Simulation summary

Ca2AuSb [Amm2] | r2SCAN+rVV10 | imaginary part of the interband dielectric function at 0.5 eV 10 | imaginary part of the interband dielectric function at 0.75 eV 11 | imaginary part of the interband dielectric function at 1 eV 7.2 | imaginary part of the interband dielectric function at 1.25 eV 5.8 | imaginary part of the interband dielectric function at 1.5 eV 7.1 | imaginary part of the interband dielectric function at 2 eV 14
La3Cu2Si4 [C2/m] | DFT-r2SCAN | imaginary part of the interband dielectric function at 3 eV 13 | imaginary part of the interband dielectric function at 5 eV 8.4
Y3Pd2Pt [P21/m] | DFT-r2SCAN | imaginary part of the interband dielectric function at 3 eV 10 | imaginary part of the interband dielectric function at 5 eV 7.0
Hf2Rh2Cu2InAl [P-4m2] | DFT-r2SCAN | imaginary part of the interband dielectric function at 3 eV 16 | imaginary part of the interband dielectric function at 5 eV 15
Ca2Pd2Cu [C2/c] | DFT-r2SCAN | imaginary part of the interband dielectric function at 3 eV 7.9 | imaginary part of the interband dielectric function at 5 eV 5.1
Hf2CoCu [Fm-3m] | DFT-r2SCAN | imaginary part of the interband dielectric function at 0.5 eV 29 | imaginary part of the interband dielectric function at 0.75 eV 41 | imaginary part of the interband dielectric function at 1 eV 32 | imaginary part of the interband dielectric function at 1.25 eV 24 | imaginary part of the interband dielectric function at 1.5 eV 16 | imaginary part of the interband dielectric function at 2 eV 18
PtCd4 [Im-3m] | DFT-r2SCAN | imaginary part of the interband dielectric function at 0.5 eV 4.7 | imaginary part of the interband dielectric function at 0.75 eV 1.9 | imaginary part of the interband dielectric function at 1 eV 8.7 | imaginary part of the interband dielectric function at 1.25 eV 40 | imaginary part of the interband dielectric function at 1.5 eV 68 | imaginary part of the interband dielectric function at 2 eV 26
LaNiCu [Pmma] | DFT-r2SCAN | imaginary part of the interband dielectric function at 3 eV 14 | imaginary part of the interband dielectric function at 5 eV 4.8
Sc2RuAl [Fm-3m] | DFT-r2SCAN | imaginary part of the interband dielectric function at 0.5 eV 24 | imaginary part of the interband dielectric function at 0.75 eV 25 | imaginary part of the interband dielectric function at 1 eV 25 | imaginary part of the interband dielectric function at 1.25 eV 23 | imaginary part of the interband dielectric function at 1.5 eV 14 | imaginary part of the interband dielectric function at 2 eV 15
Y2RhCu [P4/mmm] | DFT-r2SCAN | imaginary part of the interband dielectric function at 0.5 eV 32 | imaginary part of the interband dielectric function at 0.75 eV 22 | imaginary part of the interband dielectric function at 1 eV 16 | imaginary part of the interband dielectric function at 1.25 eV 17 | imaginary part of the interband dielectric function at 1.5 eV 15 | imaginary part of the interband dielectric function at 2 eV 9.5
PtPSe4 [C2/m] | r2SCAN+rVV10 | imaginary part of the interband dielectric function at 0.5 eV 9.5 | imaginary part of the interband dielectric function at 0.75 eV 7.3 | imaginary part of the interband dielectric function at 1 eV 4.4 | imaginary part of the interband dielectric function at 1.25 eV 7.9 | imaginary part of the interband dielectric function at 1.5 eV 10 | imaginary part of the interband dielectric function at 2 eV 11
Ca2AgSn [Fm-3m] | DFT-r2SCAN | imaginary part of the interband dielectric function at 3 eV 10 | imaginary part of the interband dielectric function at 5 eV 4.5
TiRuO4 [Cmmm] | DFT-r2SCAN | imaginary part of the interband dielectric function at 0.5 eV 1.7 | imaginary part of the interband dielectric function at 0.75 eV 1.2 | imaginary part of the interband dielectric function at 1 eV 3.9 | imaginary part of the interband dielectric function at 1.25 eV 5.9 | imaginary part of the interband dielectric function at 1.5 eV 9.7 | imaginary part of the interband dielectric function at 2 eV 4.5
LaTcRhSi2 [I-4m2] | DFT-r2SCAN | imaginary part of the interband dielectric function at 3 eV 9.7 | imaginary part of the interband dielectric function at 5 eV 10
CaNiC2 [Amm2] | DFT-r2SCAN | imaginary part of the interband dielectric function at 3 eV 7.7 | imaginary part of the interband dielectric function at 5 eV 4.3
Cu5Au4 [I4/mmm] | DFT-r2SCAN | imaginary part of the interband dielectric function at 0.5 eV 75 | imaginary part of the interband dielectric function at 0.75 eV 27 | imaginary part of the interband dielectric function at 1 eV 11 | imaginary part of the interband dielectric function at 1.25 eV 5.3 | imaginary part of the interband dielectric function at 1.5 eV 2.9 | imaginary part of the interband dielectric function at 2 eV 8.1
AcCmN2 [R-3m] | DFT-r2SCAN | imaginary part of the interband dielectric function at 0.5 eV 11 | imaginary part of the interband dielectric function at 0.75 eV 7.8 | imaginary part of the interband dielectric function at 1 eV 6.6 | imaginary part of the interband dielectric function at 1.25 eV 6.3 | imaginary part of the interband dielectric function at 1.5 eV 5.7 | imaginary part of the interband dielectric function at 2 eV 4.8
Zr4InGe7 [I-4m2] | DFT-r2SCAN | imaginary part of the interband dielectric function at 0.5 eV 40 | imaginary part of the interband dielectric function at 0.75 eV 36 | imaginary part of the interband dielectric function at 1 eV 38 | imaginary part of the interband dielectric function at 1.25 eV 35 | imaginary part of the interband dielectric function at 1.5 eV 34 | imaginary part of the interband dielectric function at 2 eV 27
BaPd2SnSe4 [I-42m] | r2SCAN+rVV10 | imaginary part of the interband dielectric function at 3 eV 5.6 | imaginary part of the interband dielectric function at 5 eV 7.6
AuZn15 [P-6m2] | DFT-r2SCAN | imaginary part of the interband dielectric function at 3 eV 13 | imaginary part of the interband dielectric function at 5 eV 1.8
MgRh4Ge6 [I-42m] | DFT-r2SCAN | imaginary part of the interband dielectric function at 0.5 eV 28 | imaginary part of the interband dielectric function at 0.75 eV 25 | imaginary part of the interband dielectric function at 1 eV 20 | imaginary part of the interband dielectric function at 1.25 eV 16 | imaginary part of the interband dielectric function at 1.5 eV 14 | imaginary part of the interband dielectric function at 2 eV 16
CaAuInGa [Cmc21] | DFT-r2SCAN | imaginary part of the interband dielectric function at 3 eV 16 | imaginary part of the interband dielectric function at 5 eV 4.8
YB2C [Pbam] | DFT-r2SCAN | imaginary part of the interband dielectric function at 3 eV 5.7 | imaginary part of the interband dielectric function at 5 eV 7.9
Zr3AuS [Cmcm] | DFT-r2SCAN | imaginary part of the interband dielectric function at 3 eV 11 | imaginary part of the interband dielectric function at 5 eV 7.6